DFT results

GGA-PBE predicts that HfZrSe$_{4}$ (space group P2$_{1}$/m) (-3% uniaxial strain along [100], other dimensions held) has an electron band mass of 0.33 mₑ.
GGA-PBE gives Sr$_{4}$ZrTi$_{3}$O$_{12}$ (space group Pmmm) a theoretical E$_{gap}$ of 2.0 eV.
GGA-PBE gives Hg$_{2}$AsF (space group R3m) (at 1 GPa) a volume per atom of 26 Å^3/atom.
Buckingham (force field) predicts that anatase TiO2 (space group I41/amd) (-0.8% biaxial strain in the (100) plane) has a strain energy of 1.845 meV atom⁻¹ and an average in-plane normal stress (+ tensile, − compressive) of -3.324 GPa.